Calculated properties

- tetragonal GeO2, neutral vacant Ge site, 24-atom cell: DFT-PBE mean radial displacement of the defect's first coordination shell (positive outward) 0.077 angstrom, largest displacement of a host atom 0.098 angstrom
- W2MoGeSi5 (space group Cm), neutral Si-on-W antisite (next to 1 Ge and 9 Si), 27-atom cell: DFT-PBE mean radial displacement of the defect's first coordination shell (positive outward) 0.035 angstrom, largest displacement of a host atom 0.202 angstrom
- RuCuAl4 (space group R-3m), neutral Cu-on-Ru antisite defect, 24-atom cell: DFT-PBEsol mean radial displacement of the defect's first coordination shell (positive outward) 0.025 angstrom, largest displacement of a host atom 0.038 angstrom
- ZnIn2S4 (space group Fd-3m), neutral In-on-Zn antisite defect, 28-atom cell: DFT (LDA) mean radial displacement of the defect's first coordination shell (positive outward) 0.106 angstrom, largest displacement of a host atom 0.106 angstrom
- ScRuP (space group P-62m), neutral P-on-Ru antisite defect, 27-atom cell: DFT-PBEsol mean radial displacement of the defect's first coordination shell (positive outward) 0.007 angstrom, largest displacement of a host atom 0.308 angstrom
- rock-salt RbCl, neutral vacant Cl site, 32-atom cell: DFT-PBEsol mean radial displacement of the defect's first coordination shell (positive outward) 0.034 angstrom, largest displacement of a host atom 0.034 angstrom
- Ga4Al2N5P (space group P3m1), neutral Ga vacancy (site 4 of 4), 36-atom cell: DFT-PBE mean radial displacement of the defect's first coordination shell (positive outward) 0.340 angstrom, largest displacement of a host atom 0.569 angstrom
- rutile MgF2 (space group P42/mnm), neutral Mg vacancy, 24-atom cell: DFT-PBEsol mean radial displacement of the defect's first coordination shell (positive outward) 0.158 angstrom, largest displacement of a host atom 0.196 angstrom
- MoW3S8 (space group Imm2), neutral vacant S site (site 2 of 4), 24-atom cell: PBE+D3(BJ) mean radial displacement of the defect's first coordination shell (positive outward) -0.043 angstrom, largest displacement of a host atom 0.052 angstrom
- ZrSSe (space group P-6m2), neutral vacant Zr site (next to 6 S), 24-atom cell: PBE+D3(BJ) mean radial displacement of the defect's first coordination shell (positive outward) -0.441 angstrom, largest displacement of a host atom 0.502 angstrom
- Nb5Ge3 (space group Fmmm), neutral Ge vacancy (10-fold site), 32-atom cell: DFT (LDA) mean radial displacement of the defect's first coordination shell (positive outward) -0.034 angstrom, largest displacement of a host atom 0.069 angstrom
- hexagonal La2O3 (space group P-3m1), neutral O vacancy (4-fold site), 30-atom cell: DFT-PBEsol mean radial displacement of the defect's first coordination shell (positive outward) 0.070 angstrom, largest displacement of a host atom 0.119 angstrom
- Hg (space group P6/mmm), neutral vacancy (14-fold site), 27-atom cell: DFT-PBE mean radial displacement of the defect's first coordination shell (positive outward) -0.034 angstrom, largest displacement of a host atom 0.148 angstrom
- Ga6InAlN8 (space group P-42m), neutral N vacancy (next to 3 Ga and 1 In), 32-atom cell: DFT-PBEsol mean radial displacement of the defect's first coordination shell (positive outward) -0.048 angstrom, largest displacement of a host atom 0.380 angstrom
- CSi3 (space group P3m1), neutral vacant C site (site 2 of 2), under -0.5% of biaxial strain in the (0001) plane, 32-atom cell: DFT-PBEsol (remark: doubtful: a label or description may not fit the structure that was computed) mean radial displacement of the defect's first coordination shell (positive outward) -0.259 angstrom
- Al4PAs3 (space group Pmm2), neutral vacant P site, 32-atom cell: DFT-r2SCAN mean radial displacement of the defect's first coordination shell (positive outward) -0.176 angstrom, largest displacement of a host atom 0.266 angstrom
- Sc3TiN4 (space group Pm-3m), neutral vacant Sc site, 32-atom cell: DFT-PBEsol mean radial displacement of the defect's first coordination shell (positive outward) 0.077 angstrom, largest displacement of a host atom 0.189 angstrom
- In2Ga3AlSb6 (space group P3m1), neutral vacant In site (site 2 of 2), 36-atom cell: DFT (LDA) mean radial displacement of the defect's first coordination shell (positive outward) -0.485 angstrom, largest displacement of a host atom 0.515 angstrom
- Ge7Si3 (space group R3m), neutral vacant Si site (site 3 of 3), 30-atom cell: DFT-PBEsol mean radial displacement of the defect's first coordination shell (positive outward) -0.373 angstrom, largest displacement of a host atom 0.644 angstrom
- rucklidgeite (PbBi2Te4), neutral vacant Bi site, 28-atom cell: rev-vdW-DF2 mean radial displacement of the defect's first coordination shell (positive outward) -0.040 angstrom, largest displacement of a host atom 0.277 angstrom
- Fe2Ni3Zn (space group Pmmm), neutral Zn-on-Ni antisite defect (next to 8 Fe and 4 Ni), 36-atom cell: DFT-PBEsol mean radial displacement of the defect's first coordination shell (positive outward) 0.028 angstrom, largest displacement of a host atom 0.038 angstrom
- ZrN (space group Cmcm), neutral vacant N site, under +2.25% of biaxial strain in the (10-10) plane, 32-atom cell: DFT-PBE mean radial displacement of the defect's first coordination shell (positive outward) 0.064 angstrom, largest displacement of a host atom 0.076 angstrom
- HfZr2TiO8 (space group I-4), neutral Hf-on-Zr antisite defect (4-fold site), 24-atom cell: DFT-PBEsol mean radial displacement of the defect's first coordination shell (positive outward) -0.004 angstrom, largest displacement of a host atom 0.019 angstrom
- Sn2Si3Ge5 (space group Cm), neutral vacant Ge site (site 4 of 5), 30-atom cell: DFT-PBE mean radial displacement of the defect's first coordination shell (positive outward) -0.657 angstrom, largest displacement of a host atom 2.300 angstrom